Relaxed structures from a DFT study of interstitial Li at the perfect basal screw dislocation in AlN (P63mc)

They can include metastable forms and reference structures, such as a clean host or a free molecule. Learned potentials proposed many of the starting structures, and made any amorphous part.

The defect in the dipole's cell (Al288LiN288, charge +2, net moment 1 μB), relaxed in r2SCAN:
577
Lattice="16.2484 -14.9327 1.5532 16.1962 14.9327 -1.5536 0 0 12.4276" pbc="T T T"
N 22.727 7.186 -0.681
Al 10.145 7.746 -0.596
Al 20.934 7.787 -0.502
N 20.939 9.675 -0.469
N 20.935 4.706 -0.393
Al 11.951 5.274 -0.384
N 11.939 7.17 -0.435
N 17.335 7.176 -0.376
Al 15.539 7.764 -0.364
N 15.543 9.658 -0.363
Al 11.951 10.228 -0.449
Al 17.334 10.258 -0.364
Al 20.902 2.814 -0.257
N 15.544 4.681 -0.283
Al 17.327 5.285 -0.305
N 17.331 12.152 -0.292
Al 15.54 12.737 -0.265
N 11.931 2.189 -0.162
N 17.313 2.184 -0.128
Al 15.523 2.785 -0.135
N 15.56 -0.305 0.127
Al 17.34 0.288 0.105
N 20.95 -0.314 0.221
Al 11.955 0.288 0.16
N 3.774 2.208 0.182
Al 29.063 2.787 0.17
N 17.341 -2.791 0.297
Al 15.545 -2.203 0.269
Al 22.699 0.327 0.288
N 25.4 2.187 0.303
N 11.958 -2.798 0.358
Al 20.946 -2.214 0.388
N 10.197 -0.305 0.351
Al 10.172 -2.19 0.5
Al 7.444 2.795 0.518
N 10.158 -5.266 0.615
Al 22.75 -4.708 0.617
N 22.738 -2.801 0.588
N 7.441 4.695 0.585
Al 25.464 5.3 0.577
N 26.398 -5.286 0.938
Al 6.536 -4.661 0.918
Al 23.694 2.866 0.917
N 23.67 4.731 0.917
N 9.216 7.179 0.944
Al 23.645 7.779 0.85
N 6.524 -2.766 0.953
Al 9.228 5.271 0.956
Al 26.434 -2.205 1.053
Al 20.007 5.329 1.136
N 20.025 7.203 1.07
Al 12.849 7.755 1.124
N 12.851 9.649 1.113
Al 20.029 10.263 1.104
N 28.201 -2.808 1.2
Al 4.734 -2.191 1.166
N 26.406 -0.314 1.21
N 9.179 2.194 1.236
N 12.856 4.682 1.197
N 14.643 7.17 1.191
Al 18.226 7.782 1.167
N 18.234 9.67 1.182
Al 14.645 10.244 1.191
Al 6.481 0.332 1.3
N 19.981 2.185 1.34
N 18.237 4.688 1.256
Al 14.645 5.274 1.256
N 14.642 12.14 1.273
Al 18.231 12.744 1.269
N 4.72 -0.295 1.37
N 31.779 -0.298 1.435
Al 28.182 0.282 1.395
N 14.632 2.189 1.44
Al 12.841 2.787 1.378
Al 18.19 2.792 1.392
Al 1.121 0.302 1.458
N 14.649 -12.742 1.665
Al 18.241 -12.133 1.695
N 12.871 -0.305 1.729
N 18.265 -0.307 1.699
Al 14.645 0.289 1.657
Al 20.042 0.298 1.721
N 28.147 2.181 1.709
N 18.255 -10.232 1.84
Al 14.66 -9.657 1.847
N 14.652 -2.795 1.839
Al 18.226 -2.208 1.839
Al 4.683 2.813 1.777
N 12.866 -10.252 1.906
Al 20.046 -9.638 1.931
N 14.649 -7.762 1.913
Al 18.243 -7.174 1.932
N 18.248 -5.275 1.925
Al 14.648 -4.691 1.916
N 20.025 -2.8 1.935
Al 12.859 -2.2 1.884
Al 9.22 0.278 1.897
N 6.437 2.186 1.938
Al 26.386 2.8 1.861
N 20.047 -7.735 2.025
Al 12.856 -7.17 1.981
N 12.857 -5.279 1.996
Al 20.036 -4.706 1.99
N 9.236 -2.773 2.098
Al 23.763 -2.299 2.054
N 23.702 -0.302 2.06
N 26.372 4.679 2.088
Al 6.506 5.277 2.126
N 9.244 -7.746 2.155
Al 23.674 -7.166 2.24
N 23.679 -5.231 2.219
Al 9.246 -4.67 2.185
N 7.452 -5.259 2.447
N 22.73 7.18 2.431
Al 25.503 -4.714 2.479
Al 7.454 -2.18 2.496
Al 22.736 5.295 2.491
Al 10.147 7.745 2.513
N 25.49 -2.808 2.563
N 22.654 2.455 2.629
N 10.16 4.689 2.557
Al 20.935 7.782 2.611
N 20.94 9.672 2.639
N 3.825 -2.777 2.719
N 7.501 -0.286 2.708
N 20.918 4.766 2.706
Al 11.951 5.274 2.723
N 11.94 7.17 2.671
N 17.338 7.175 2.732
Al 15.54 7.764 2.744
N 15.543 9.657 2.744
Al 11.954 10.229 2.661
Al 17.334 10.26 2.745
Al 29.104 -2.207 2.782
Al 25.45 0.286 2.771
Al 10.154 2.799 2.778
Al 20.801 2.926 2.784
N 15.55 4.68 2.825
Al 17.335 5.283 2.806
N 17.33 12.153 2.815
Al 15.539 12.737 2.843
N 29.09 -0.311 2.934
N 11.93 2.19 2.945
N 2.026 -0.291 2.985
Al 3.808 0.316 2.972
Al 30.876 0.29 3.005
N 17.328 2.185 2.986
Al 15.529 2.785 2.977
N 17.341 -12.732 3.224
Al 15.554 -12.145 3.236
N 15.552 -0.307 3.23
Al 17.325 0.287 3.207
Al 11.954 0.288 3.266
N 3.774 2.208 3.288
Al 29.064 2.784 3.278
N 15.557 -10.248 3.386
Al 17.349 -9.652 3.4
N 17.342 -2.799 3.404
Al 15.542 -2.206 3.377
N 20.98 -0.335 3.391
N 25.425 2.169 3.411
N 20.958 -10.217 3.482
Al 11.971 -9.652 3.486
N 11.948 -7.76 3.542
N 17.344 -7.755 3.477
Al 15.547 -7.174 3.468
N 15.549 -5.279 3.472
Al 17.338 -4.698 3.469
N 11.958 -2.799 3.465
Al 20.842 -2.286 3.507
N 10.197 -0.305 3.458
Al 20.96 -7.159 3.591
N 20.973 -5.229 3.577
Al 11.954 -4.689 3.557
Al 10.172 -2.19 3.607
Al 22.814 -0.629 3.633
Al 7.443 2.795 3.622
Al 10.158 -7.159 3.696
N 10.157 -5.268 3.725
Al 22.764 -4.666 3.745
N 22.759 -2.632 3.711
N 7.441 4.696 3.688
Al 25.466 5.281 3.686
N 22.754 -7.742 3.767
N 26.402 -5.288 4.047
Al 6.536 -4.661 4.026
N 23.66 4.671 4.036
Al 23.644 7.777 3.961
N 6.523 -2.766 4.061
Al 23.778 2.791 4.106
Al 9.228 5.271 4.064
N 9.216 7.18 4.052
Al 26.42 -2.214 4.173
Li 21.827 1.416 4.193
N 20.026 7.197 4.187
Al 12.848 7.754 4.232
N 12.851 9.648 4.222
Al 20.03 10.262 4.211
N 28.196 -2.808 4.307
Al 4.733 -2.19 4.273
N 26.407 -0.324 4.32
N 9.179 2.194 4.341
N 12.857 4.681 4.302
Al 20.014 5.324 4.287
N 14.643 7.169 4.298
Al 18.228 7.781 4.276
N 18.235 9.669 4.289
Al 14.645 10.243 4.3
Al 6.48 0.332 4.407
N 18.248 4.677 4.366
Al 14.646 5.274 4.362
N 14.641 12.138 4.38
Al 18.231 12.743 4.377
N 4.72 -0.294 4.477
N 31.778 -0.299 4.541
Al 28.185 0.273 4.503
N 14.633 2.186 4.546
N 20.044 2.158 4.451
Al 12.842 2.787 4.484
Al 18.223 2.783 4.513
Al 1.121 0.301 4.564
N 14.65 -12.743 4.771
Al 18.241 -12.134 4.802
N 12.87 -0.306 4.836
N 18.209 -0.331 4.801
Al 14.644 0.287 4.766
N 28.155 2.173 4.819
N 18.254 -10.233 4.946
N 14.652 -2.796 4.948
Al 19.954 0.216 4.872
Al 4.682 2.812 4.883
N 12.864 -10.255 5.015
Al 14.659 -9.659 4.955
Al 20.045 -9.639 5.034
N 14.648 -7.764 5.021
Al 18.241 -7.175 5.04
N 18.245 -5.276 5.034
Al 14.647 -4.692 5.025
Al 12.858 -2.201 4.991
Al 18.209 -2.234 4.967
Al 9.22 0.278 5.003
N 6.437 2.187 5.043
Al 26.401 2.783 4.988
N 20.046 -7.736 5.122
Al 12.855 -7.171 5.09
N 12.856 -5.281 5.104
Al 20.034 -4.714 5.13
N 20.02 -2.808 5.083
N 9.235 -2.774 5.205
N 23.755 -0.437 5.236
N 26.368 4.666 5.2
Al 6.506 5.272 5.232
N 9.237 -7.764 5.265
Al 23.673 -7.169 5.345
N 23.679 -5.232 5.317
Al 9.245 -4.67 5.294
Al 23.755 -2.323 5.43
N 22.729 7.162 5.535
N 7.452 -5.262 5.555
Al 25.509 -4.727 5.597
Al 7.454 -2.179 5.603
Al 22.723 5.273 5.618
Al 10.145 7.742 5.629
N 25.517 -2.832 5.698
N 10.161 4.685 5.661
Al 20.937 7.781 5.723
N 20.942 9.67 5.747
N 3.825 -2.778 5.827
N 7.501 -0.286 5.814
N 22.651 2.117 5.784
N 20.93 4.695 5.824
Al 11.952 5.273 5.83
N 11.941 7.168 5.778
N 17.337 7.172 5.836
Al 11.952 10.224 5.773
Al 29.101 -2.212 5.893
Al 25.479 0.241 5.904
Al 10.155 2.796 5.883
N 15.549 4.678 5.93
Al 17.334 5.28 5.914
Al 15.541 7.762 5.851
N 15.544 9.656 5.852
Al 17.335 10.257 5.853
N 17.33 12.151 5.923
N 29.093 -0.315 6.043
Al 20.889 2.82 6.015
Al 15.539 12.735 5.951
N 2.026 -0.292 6.092
Al 3.808 0.315 6.079
Al 30.877 0.288 6.113
N 11.931 2.189 6.051
N 17.331 2.181 6.087
Al 15.531 2.783 6.08
N 17.341 -12.733 6.331
Al 15.554 -12.147 6.343
N 15.546 -0.308 6.342
Al 17.317 0.286 6.334
N 20.946 -0.336 6.438
Al 11.954 0.287 6.374
N 3.774 2.206 6.394
Al 29.066 2.783 6.389
N 15.557 -10.249 6.493
Al 17.349 -9.654 6.508
N 17.333 -2.802 6.525
Al 15.538 -2.207 6.491
N 25.389 2.157 6.508
N 20.956 -10.218 6.588
Al 11.968 -9.655 6.596
N 11.945 -7.763 6.649
N 17.345 -7.757 6.585
Al 15.547 -7.176 6.576
N 15.547 -5.281 6.58
Al 17.337 -4.7 6.585
N 11.957 -2.8 6.572
Al 20.945 -2.24 6.64
N 10.197 -0.306 6.564
Al 22.719 0.259 6.597
Al 20.952 -7.183 6.702
N 20.957 -5.281 6.689
Al 11.953 -4.691 6.664
Al 10.172 -2.19 6.714
Al 7.443 2.791 6.729
Al 10.154 -7.166 6.805
N 10.156 -5.273 6.831
N 7.441 4.691 6.795
Al 25.447 5.272 6.802
N 22.755 -7.751 6.872
Al 22.751 -4.725 6.88
N 22.735 -2.828 6.879
Al 6.537 -4.661 7.134
N 23.654 4.661 7.147
Al 23.643 7.769 7.067
N 26.401 -5.294 7.167
N 6.523 -2.767 7.168
Al 23.663 2.776 7.204
Al 9.23 5.262 7.173
N 9.222 7.162 7.163
Al 26.427 -2.223 7.302
N 20.029 7.183 7.29
Al 12.849 7.753 7.34
N 12.852 9.645 7.331
Al 20.03 10.26 7.319
N 28.202 -2.815 7.423
Al 4.733 -2.191 7.38
N 26.428 -0.333 7.439
N 9.18 2.192 7.448
N 12.856 4.681 7.409
Al 20.019 5.299 7.386
N 14.643 7.168 7.404
Al 18.232 7.772 7.382
N 18.237 9.664 7.395
Al 14.645 10.242 7.407
Al 6.481 0.33 7.515
N 18.237 4.685 7.474
Al 14.646 5.273 7.469
N 14.642 12.137 7.489
Al 18.231 12.742 7.484
N 4.72 -0.295 7.584
N 31.78 -0.3 7.649
Al 28.192 0.276 7.616
N 19.994 2.18 7.578
Al 12.842 2.787 7.59
Al 18.209 2.79 7.625
Al 1.122 0.3 7.672
N 14.633 2.187 7.651
N 14.651 -12.745 7.88
Al 18.24 -12.137 7.91
N 12.869 -0.306 7.944
N 18.245 -0.312 7.901
Al 14.642 0.288 7.877
Al 20.019 0.29 7.938
N 28.142 2.177 7.923
Al 4.682 2.807 7.992
N 12.864 -10.256 8.122
N 18.252 -10.238 8.054
Al 14.659 -9.659 8.063
Al 20.043 -9.648 8.144
N 14.648 -7.764 8.128
Al 18.245 -7.176 8.149
N 18.248 -5.278 8.142
Al 14.646 -4.692 8.133
N 14.648 -2.797 8.057
Al 12.857 -2.202 8.099
Al 18.238 -2.213 8.067
Al 9.22 0.277 8.11
Al 26.373 2.786 8.087
N 20.043 -7.752 8.236
Al 12.854 -7.173 8.196
N 12.855 -5.282 8.211
Al 20.04 -4.703 8.228
N 20.032 -2.803 8.178
N 23.725 -0.332 8.231
N 6.438 2.184 8.151
N 9.235 -2.776 8.311
N 26.368 4.669 8.307
Al 6.505 5.262 8.341
N 9.236 -7.768 8.371
N 23.686 -5.287 8.438
Al 9.245 -4.673 8.399
Al 23.687 -2.227 8.433
Al 23.677 -7.192 8.461
N 22.729 7.166 8.642
N 7.452 -5.266 8.66
Al 25.483 -4.708 8.701
Al 7.454 -2.18 8.71
Al 22.727 5.272 8.719
Al 10.144 7.747 8.731
N 25.468 -2.803 8.798
N 10.162 4.68 8.77
Al 20.936 7.775 8.826
N 3.825 -2.78 8.933
N 7.502 -0.287 8.921
N 22.654 2.148 8.896
N 20.933 4.693 8.929
Al 11.95 5.273 8.937
N 11.939 7.169 8.886
N 17.336 7.174 8.944
N 20.941 9.667 8.853
Al 11.948 10.228 8.876
Al 29.104 -2.21 9.002
Al 25.457 0.255 8.993
Al 10.155 2.793 8.991
N 15.545 4.68 9.038
Al 17.331 5.282 9.021
Al 15.54 7.762 8.957
N 15.544 9.656 8.958
Al 17.335 10.255 8.958
N 17.332 12.149 9.029
Al 20.902 2.8 9.086
Al 15.542 12.736 9.057
N 2.026 -0.293 9.2
N 29.099 -0.313 9.152
Al 3.808 0.314 9.187
Al 30.88 0.29 9.221
N 11.931 2.188 9.157
N 17.318 2.185 9.198
Al 15.527 2.784 9.189
N 17.341 -12.735 9.439
N 15.555 -0.306 9.446
Al 17.334 0.289 9.429
Al 15.554 -12.146 9.451
N 20.946 -0.32 9.533
Al 11.955 0.287 9.482
N 3.774 2.205 9.504
Al 29.06 2.785 9.492
N 15.557 -10.25 9.6
Al 17.349 -9.654 9.615
N 17.341 -2.794 9.624
Al 15.546 -2.204 9.593
Al 22.704 0.308 9.626
N 25.398 2.168 9.627
N 20.955 -10.227 9.697
Al 11.964 -9.656 9.701
N 17.344 -7.758 9.692
Al 15.549 -7.174 9.682
N 15.55 -5.279 9.686
Al 17.341 -4.692 9.686
N 11.956 -2.8 9.679
Al 20.948 -2.221 9.726
N 10.197 -0.306 9.671
N 11.946 -7.763 9.756
Al 20.956 -7.18 9.807
N 20.964 -5.278 9.791
Al 11.953 -4.691 9.771
Al 10.172 -2.19 9.821
Al 7.444 2.791 9.839
Al 10.154 -7.166 9.909
N 10.156 -5.272 9.936
N 22.74 -2.797 9.948
N 7.442 4.69 9.906
Al 25.449 5.279 9.906
N 22.752 -7.768 9.985
Al 22.758 -4.701 9.962
Al 6.535 -4.663 10.239
Al 23.644 7.777 10.169
N 26.396 -5.285 10.267
N 6.523 -2.768 10.274
Al 23.672 2.793 10.295
N 23.659 4.679 10.257
Al 9.231 5.263 10.277
N 9.221 7.164 10.267
Al 26.411 -2.215 10.391
N 20.027 7.183 10.395
Al 12.848 7.754 10.445
N 12.852 9.648 10.435
Al 20.029 10.262 10.423
N 28.192 -2.81 10.526
Al 4.734 -2.191 10.487
N 26.424 -0.326 10.532
N 12.854 4.681 10.517
Al 20.02 5.295 10.48
N 14.642 7.169 10.512
Al 18.232 7.773 10.488
N 18.237 9.665 10.502
Al 14.645 10.243 10.512
Al 6.481 0.331 10.622
N 9.18 2.191 10.557
N 18.235 4.688 10.58
Al 14.643 5.274 10.575
N 14.643 12.139 10.593
Al 18.231 12.744 10.59
N 4.721 -0.296 10.691
Al 28.189 0.279 10.717
N 19.995 2.187 10.679
Al 12.839 2.787 10.697
Al 18.211 2.792 10.724
N 31.781 -0.299 10.757
Al 1.122 0.302 10.78
N 14.628 2.187 10.758
N 14.648 -12.743 10.986
Al 18.241 -12.136 11.017
N 18.25 -0.308 11.009
Al 14.648 0.288 10.981
Al 20.023 0.298 11.029
N 28.145 2.18 11.031
N 12.872 -0.306 11.051
Al 4.683 2.812 11.099
N 12.865 -10.254 11.227
N 18.253 -10.237 11.161
Al 14.659 -9.658 11.168
Al 20.044 -9.646 11.25
N 14.648 -7.763 11.234
N 18.25 -5.274 11.247
Al 14.648 -4.69 11.238
N 14.651 -2.795 11.161
Al 12.858 -2.201 11.205
Al 18.241 -2.208 11.165
Al 9.221 0.276 11.217
Al 26.38 2.799 11.186
N 20.043 -7.75 11.342
Al 12.856 -7.171 11.301
Al 18.245 -7.172 11.253
N 12.857 -5.28 11.317
Al 20.042 -4.696 11.321
N 20.037 -2.795 11.275
N 23.727 -0.312 11.328
N 6.438 2.185 11.26
N 9.236 -2.773 11.418
N 26.374 4.681 11.411
Al 6.507 5.272 11.449
N 9.238 -7.76 11.478
N 23.685 -5.282 11.534
Al 9.246 -4.67 11.505
Al 23.685 -2.209 11.486
Al 23.677 -7.188 11.559
N 7.453 -5.26 11.766
Al 25.482 -4.701 11.801
Al 7.454 -2.18 11.816
Al 22.725 5.3 11.811
N 25.462 -2.793 11.904
N 10.161 4.685 11.879
N 3.825 -2.778 12.039
N 7.502 -0.287 12.028
N 22.652 2.163 12.012
Al 29.105 -2.208 12.101
Al 25.459 0.268 12.076
Al 10.155 2.796 12.1
N 2.027 -0.291 12.307
N 29.093 -0.311 12.257
Al 3.808 0.316 12.293
Al 30.877 0.291 12.327
N 17.341 -12.733 12.546
Al 15.553 -12.145 12.557
N 15.558 -10.248 12.707
Al 17.35 -9.652 12.72
N 20.957 -10.218 12.805
Al 11.969 -9.651 12.806
N 17.345 -7.756 12.798
Al 15.549 -7.173 12.788
N 15.551 -5.277 12.792
Al 17.341 -4.691 12.788
N 11.948 -7.758 12.862
Al 20.955 -7.178 12.908
N 20.96 -5.275 12.892
Al 11.954 -4.688 12.877
Al 10.158 -7.158 13.013
N 22.755 -7.752 13.093
